Simulation summary

Crystal; Symmetry; Case; Functional; Remark; Result
orthorhombic P3 Ru3 Sc1 Zr2; Amm2, no. 38; -; PBE; -; "density of electronic states g(E) within roughly 0.4 eV on either side of the Fermi level 0.531 states/eV per atom; alloy formation enthalpy from the P-62m parent compounds ScRuP and ZrRuP 6.826 meV/atom"
orthorhombic O2 Pb1 Sn1; Imma, no. 74; -; LDA; -; volume per atom 17.8 Å^3/atom
vacancy-ordered double perovskite Cs2PtCl6; Fm-3m; -; r2SCAN; -; ΔH_f -1.51 eV per atom
tetragonal Mn1 Pt1 Sb1; P42/mmc, no. 131; Mn-site Cu (Cu_{Mn}), 25% Cu; PBEsol; -; "density of electronic states g(E) within roughly 0.4 eV on either side of the Fermi level 0.494 states/eV per atom; spin polarization P close to the Fermi level -15.67 %; net μ_spin per cell 13.31 Bohr magnetons; maximum atom-resolved spin moment 3.979 Bohr magnetons"
hexagonal In1 Te1; P63/mmc, no. 194; free-standing 2D crystal, 2 layers; r²SCAN+D3(BJ); -; ionization energy 5.30 eV
monoclinic Ge1 N4 Si2; Cc, no. 9; neutral missing N atom (v_{N}) (site 3 of 4), 28-atom cell, from the pure elements; PBE; -; formation energy E_f 3.93 eV
TiWAl6; Cmmm; neutral Al vacancy (site 3 of 3), 32-atom cell; optB88-vdW; -; density of electronic states g(E) within roughly 0.4 eV on either side of the Fermi level 0.363 states/eV per atom
rhombohedral ordered PbS0.5Se0.5; R-3m, no. 166; neutral S-on-Se antisite defect (S_{Se}), 28-atom cell, from the pure elements; PET-OMAD-S (machine-learned potential); -; formation energy E_f -0.02 eV
tetragonal ordered CuS0.5Te0.5; P4mm, no. 99; S-site Sb (Sb_{S}), 12.5% Sb; PBE+D3(BJ); -; density of electronic states g(E) within roughly 0.4 eV on either side of the Fermi level 0.500 states/eV per atom
Zr2TiSe6; -; neutral Zr vacancy in a sheet, 36-atom cell; r2SCAN; doubtful: the moment doesn't fit the electron count, so bands are partly filled on this k-mesh; "net μ_spin per cell 1.635 Bohr magnetons; maximum atom-resolved spin moment 0.175 Bohr magnetons"
rhombohedral ordered Cd0.5Zn0.5Te; R3m, no. 160; (11-20) surface, 6.8 Å film; PBE0@PBE; -; EA 3.17 eV
orthorhombic K2 Nb1 O6 Sb1; Amm2, no. 38; O-site N (N_{O}) (next to 2 Nb), 16.7% N; PBE0; -; "net μ_spin per cell 1 Bohr magnetons; maximum atom-resolved spin moment 0.637 Bohr magnetons"
rhombohedral Bi1 Se2 Tl1; R-3m, no. 166; -; PBE; -; volume per atom 30.8 Å^3/atom
orthorhombic Ba2 Cu1 O3; Immm, no. 71; (001) surface, 13.0 Å film; PBE+D3(BJ); doubtful; density of electronic states g(E) within roughly 0.2 eV on either side of the Fermi level 0.111 states/eV per atom
trigonal Au2 Ge2 Te5; P-3m1, no. 164; -; PBE; -; ΔH_f -0.04 eV per atom
orthorhombic Si2 Ta1 Ti1; Immm, no. 71; (100) surface, 7.1 Å film; PBEsol; -; E_surf 2.20 J m⁻²